Q: What does HSE06 on r2SCAN+rVV10 geometries give for w-GaN with a 180° domain wall on (11-20) (armchair domain wall between opposite polarities, -4% biaxial strain transverse to the polar axis) (remark: not checked against measurements; small changes of the gap are unreliable)?
A: The calculated band gap (of a single domain, on the supercell's k-mesh) is 3.33 eV, the calculated band gap (with the walls, on the supercell's k-mesh) is 3.46 eV, the valence band edge relative to a single domain's is -0.03 eV and the conduction band edge relative to a single domain's is 0.10 eV.

Q: What does DFT (PBEsol) give for Li3Zn2Sn4 [P6_3/mmc] (r2SCAN-relaxed structure)?
A: The mean Fermi velocity is 6.60 ×10⁵ m/s.

Q: What does rev-vdW-DF2 give for the surface reaction cyclo[C(CHCH)CHCHCHCH](ads) → cyclo[C(CHC)CHCHCHCH](ads) + H(ads) on Ir(111) (remark: this method missed its lab check)?
A: The activation barrier from the adsorbed reactant is 0.56 eV.

Task: estimate the ωB97M-V//ωB97X-D3(BJ) result for gaseous Mo(allyl) (name: (allyl)molybdenum) (remark: a ground state's spin is unsure).
Answer: change in the anion's energy on relaxing from the neutral's geometry -0.03 eV

Q: What does LAK on r2SCAN geometries give for a Ga atom (bonded to 4 O at 1.83 to 1.93 Å) in amorphous InGaZnO4 (defect-free, quenched sample 8) (remark: such values missed their lab check; a learned potential made the glass)?
A: The quadrupole coupling C_Q of ⁷¹Ga is 21.9 MHz.

Task: estimate the ωB97X-D3(BJ) result for gaseous AsOBr2 (name: dibromooxoarsenic).
Answer: Hirshfeld charge on the As atom 0.42 e, Hirshfeld charge on the O atom -0.31 e, Hirshfeld charge on each Br atom -0.05 e, Hirshfeld spin population on the As atom 0.31, Hirshfeld spin population on the O atom 0.36 and Hirshfeld spin population on each Br atom 0.17

Task: estimate the r2SCAN meta-GGA result for an In atom (neighbours O at 2.12, 2.16, 2.19, 2.20, 2.30 and 2.60 Å; nearest metal In at 3.33 Å; 6.97 Å from the defect) at an O vacancy (charge +1; the missing O was bonded to 2 In and 2 Zn; nearest metals In at 2.0 Å, Zn at 2.2 Å, Zn at 2.6 Å, In at 3.2 Å and In at 3.5 Å) in amorphous In-Ga-Zn oxide (In:Ga:Zn = 4:2:3) (remark: a learned potential made the glass; it may ionize in a larger cell; this form is never the stable one in HSE06).
Answer: net s spin on the atom (in its PAW sphere) 0.006 electrons, net p spin on the atom (in its PAW sphere) 0.001 electrons and net d spin on the atom (in its PAW sphere) 0.000 electrons

Task: estimate the HSE06 hybrid DFT result for a Cu_Hf center in HfZrO4 [Pc] (polar orthorhombic phase, Hf and Zr in alternate (001) planes, charge -2, spin 1/2, about C1 symmetry, nucleus: Cu with 5 O at 1.99 to 2.21 Å, part of the defect and with the most spin).
Answer: net spin on the atom (in its Voronoi cell) 0.779 electrons, net s spin on the atom (in its PAW sphere) 0.006 electrons, net p spin on the atom (in its PAW sphere) -0.001 electrons and net d spin on the atom (in its PAW sphere) 0.782 electrons

Task: estimate the B2GP-PLYP-D3(BJ)//ωB97X-D3(BJ) result for the gas-phase dissociative electron attachment e⁻ + Hf(NMe2)(OEt) → Hf(OEt) + NMe2⁻ (remark: not checked against measurements).
Answer: thermochemical threshold energy at 0 K 3.53 eV

Task: estimate the PBE0-D3(BJ)//ωB97X-D3(BJ) result for gaseous Hf(EtCp)(NMe2)2 (name: bis(dimethylamido)(ethylcyclopentadienyl)hafnium) (remark: not checked against measurements).
Answer: vertical ionization energy 5.34 eV and adiabatic ionization energy (the cation is rearranged) 4.89 eV

Task: estimate the DFT (PBEsol) result for the band of the bend of SiH bonded to three Si (4 modes per cell) at the reacting site before the step H* + H* → H2(g) (at the two atoms of one dimer (Si-H and Si-H)) on otherwise clean Si(001)-2×1 (2.4 nm² cell) (remark: not checked against measurements; rough, from few k-points).
Answer: infrared intensity (per cell, summed over both in-plane directions) 1300 km/mol

Task: estimate the B2GP-PLYP-D3(BJ)//ωB97X-D3(BJ) result for the gas-phase reaction e + CF3CHFCHF2 → CF3⁺ + CHF2CHF + 2e (parent molecule: 1,1,1,2,3,3-hexafluoropropane) (remark: this method's mean absolute error is over its lab check's limit).
Answer: thermochemical threshold energy at 0 K 12.97 eV

Task: estimate the ωB97M-V//ωB97X-D3(BJ) result for gaseous SiH2(NEt2) (name: (diethylamido)dihydridosilicon).
Answer: Si 3p share of the extra electron's orbital in the relaxed anion 69 %, Si 3s share of the extra electron's orbital in the relaxed anion 19 %, H 1s share of the extra electron's orbital in the relaxed anion 7 % and root-mean-square radius of the extra electron's orbital in the relaxed anion 1.8 Å

Task: estimate the ωB97X-D3(BJ) result for the transition state for MoO2Cl2 + C6H5OH → MoO2(OC6H5)Cl + HCl in the gas phase (singlet path; second reactant: a molecular model of a phenolic hydroxyl; surface modeled: an oxidised carbon mask, or a resist).
Answer: magnitude of the imaginary frequency 732 cm-1 and total Hirshfeld charge on the first reactant's atoms -0.05 e

Q: What does r2SCAN with half a core hole give for an O atom (neighbours Ga at 2.01 Å (which has 5 O), In at 2.03 Å (4 O), In at 2.27 Å (5 O), In at 2.27 Å (5 O); 2.59 Å from the defect) at an O vacancy (charge 0; the missing O was bonded to 4 In; nearest metals In at 1.7 Å, In at 1.9 Å, In at 2.4 Å, In at 2.7 Å and In at 3.6 Å) in amorphous mixed oxide of indium, gallium and zinc in the atomic proportions 2:1:1 (remark: such values missed their lab check; a learned potential made the glass)?
A: The shift of the onset of the O K-edge absorption (relative to the same atom without the defect) is -0.45 eV and the shift of the centroid of the O K-edge absorption (relative to the same atom without the defect) is -0.36 eV.

Task: estimate the r2SCAN + T-matrix and Boltzmann transport result for a Li_Ga center in zinc-blende GaAs [F-43m] (q = -2, defect density 1×10²⁰ cm⁻³, RTA at 300 K, without phonon-carrier scattering) (remark: this method missed its lab check on dopants that give free carriers; the defect's scattering is probably a little low; the change in the bonds probably reaches beyond the atoms calculated).
Answer: phonon frequency (below which 50% of the heat is carried) 1.4 THz and phonon mean free path (below which 50% of the heat is carried) 210 nm

Q: What does B2GP-PLYP-D3(BJ)//ωB97X-D3(BJ) give for the gas-phase dissociative electron attachment e⁻ + Rh(C5Me5)(CO) → Rh(CO)⁻ + C5Me5 (remark: not checked against measurements; a ground state's spin is unsure)?
A: The thermochemical threshold energy at 0 K is 1.72 eV.

Task: estimate the scalar-relativistic PBE0 result for the isolated neutral C–Mo diatomic system (lowest state found, referenced to the free atoms) (remark: not checked against measurements).
Answer: interaction energy (0.125 Å apart) 11570.4 eV, interaction energy (0.15 Å apart) 8358.6 eV, interaction energy (0.2 Å apart) 4904.8 eV, interaction energy (0.25 Å apart) 3161.8 eV, interaction energy (0.3 Å apart) 2094.3 eV and interaction energy (0.35 Å apart) 1426.6 eV

Task: estimate the r2SCAN+rVV10 result for the removal of one surface atom as CuI(g) on initially unpassivated copper (110) surface with iodine adsorbed to an areal density of 5.6 atoms/nm² (surface unit cell of 0.72 nm²) (remark: not checked against measurements; an upper bound).
Answer: removal energy (at the easiest site found, with any ligands taken from the surface) 4.49 eV

Task: estimate the r2SCAN+rVV10//rev-vdW-DF2 result for the reaction Cu(iPr-amd)* + H* → Cu* + HiPr-amd* on Al-terminated θ-CuAl2(001) (HiPr-amd: N,N'-diisopropylacetamidine, iPr-amd: N,N'-diisopropylacetamidinate) (remark: the same calculation in rev-vdW-DF2 missed its lab check; the saddle is only one stage's, and another may be higher; DFT didn't follow the whole path).
Answer: activation barrier from the separately adsorbed reactants 1.38 eV

Task: estimate the r2SCAN+rVV10 result for the band of the bend of OH bonded to two Hf (the 2nd highest in wavenumber of 5 such; one mode per cell) at the reacting site after the step O-H* + HfBr4 → O-HfBr3* + HBr on hydroxylated m-HfO2(-111) surface (OH coverage: 2.3 nm⁻² terminal, 2.3 nm⁻² bridging) (1.3 nm² supercell) (remark: not checked against measurements; the product may have lower forms).
Answer: infrared intensity (per cell, field normal to the surface) 16 km/mol

Task: estimate the ωB97X-D3(BJ) result for gaseous TiF2(NH2)⁻ (singlet, anion of: amidodifluorotitanium) (remark: a ground state's spin is unsure).
Answer: zero-point energy 0.722 eV, lowest harmonic wavenumber 112 cm-1 and highest harmonic wavenumber 3626 cm-1

Q: What does rev-vdW-DF2 give for W(NtBu)2(NMe2)2 adsorbed on bare NiSi(010), in the setting Pnma, whose b is the shortest axis (undissociated, 0.44 molecules/nm²) (remark: partly dissociated, with a bond stretched by over 18%; the thin slab distorts; the surface is metastable, as it has a lower form)?
A: The shortest bond from adsorbate W to surface Ni is 2.56 Å.

Task: estimate the r2SCAN+rVV10 result for the etch step *OH + *OH → *O + H2O(g) (H2O forming from OH and a neighbouring OH; once the site has reacted with 2 HCl) on clean MgO(100) surface (1.41 nm² supercell) (remark: the initial surface may have a lower form; the saddle covers only a later part of the step).
Answer: zero-point correction to the activation barrier -0.03 eV

Q: What does scalar-relativistic r2SCAN give for an isolated pair of neutral Al and S atoms (lowest electronic state found, the interaction energy over the bare nuclei's repulsion) (remark: not checked against measurements)?
A: The screening function (0.125 Å apart) is 0.441, the screening function (0.15 Å apart) is 0.388, the screening function (0.2 Å apart) is 0.302, the screening function (0.25 Å apart) is 0.237, the screening function (0.3 Å apart) is 0.191 and the screening function (0.35 Å apart) is 0.159.

Q: What does r2SCAN+rVV10 give for one Ne atom in amorphous Si42C10O64 cell representing H-free SiOC with 9 at.% C (transition state at the bottleneck of one cell, in a ring of 6 Si, 1 C and 5 O atoms, centered 1.73 Å from the nearest atom of the unperturbed glass, shortest contact Ne–O 2.27 Å) (remark: the glass is a bond-switching model)?
A: The harmonic wavenumber of the guest with the glass held still (highest mode) is 340 cm-1 and the harmonic wavenumber of the guest with the glass held still (2nd highest mode) is 290 cm-1.

Task: estimate the optB88-vdW//rev-vdW-DF2 result for SiCl4 adsorbed on Si-terminated tetragonal MoSi2(112) precovered with 7.3 N per nm² (1.24 nm² cell) (remark: the same calculation in rev-vdW-DF2 missed its lab check on clean surfaces; the surface itself rearranges; the layer has a lower arrangement that the search missed; may include a further rebuilding of the surface).
Answer: adsorption energy (negative if bound) -0.65 eV and change in adsorption energy from the clean surface (positive if weaker) -0.14 eV

Q: What does optB86b-vdW give for a rhombohedral-stacked WS2 bilayer in the AbA BcB configuration (at 0.5 GPa vertical pressure, sites listed from the bottom up, capitals for anions) (remark: not checked against measurements)?
A: The valence band maximum relative to the vacuum above is -5.515 eV and the conduction band minimum relative to the vacuum above is -4.109 eV.

Q: What does ωB97M(2) with measured sublimation enthalpies give for the reaction Ru(CH3)Cp(CO)2(g) + 1/3 CH3OH(g) + 37/6 O2(g) → Ru(s) + 19/3 CO2(g) + 2 CO(g) + 14/3 H2(g) (remark: the same calculation in ωB97M-V missed its lab check)?
A: The reaction enthalpy at 298 K is -24.51 eV.

Task: estimate the transition-state theory on rev-vdW-DF2//r2SCAN+rVV10 (no better than guessing on published processes) result for the initial uptake of bis(ethylcyclopentadienyl)ruthenium after the inhibitor hexanethiol (100 Pa; a layer with a one-molecule gap in each cell wherever it stays) on bare TiN(100) versus amorphous Si3N4 with 4.3 NH2 and 4.3 NH per nm² (precursor at 10 Pa) (remark: this method missed its lab check on sticking probabilities; first steps on ideal surfaces, not a film's selectivity; one patch of a glass that a learned potential made; the slab has a lower form; this approach missed its lab check on selectivity; uptake on Si3N4 is rough; uptake on TiN(100) may be too low).
Answer: log10 of the uptake rate on TiN(100) over that on Si3N4 (150 °C) -14.5, log10 of the uptake rate on TiN(100) over that on Si3N4 (250 °C) -11.7 and log10 of the uptake rate on TiN(100) over that on Si3N4 (350 °C) -9.7

Q: What does a collision-limit estimate on PBE0-D3(BJ) give for the gas-phase reaction MgMe2 → MgMe + Me (remark: not checked against measurements)?
A: The log10 of an upper bound on the high-pressure rate constant in s⁻¹ (200 °C) is -10.6, the log10 of an upper bound on the high-pressure rate constant in s⁻¹ (300 °C) is -5.7 and the log10 of an upper bound on the high-pressure rate constant in s⁻¹ (400 °C) is -2.3.

Q: What does r2SCAN meta-GGA give for a random diamond-cubic Si0.5Ge0.5 alloy?
A: The mean Bader charge of Si is 0.18 e and the mean Bader charge of Ge is -0.18 e.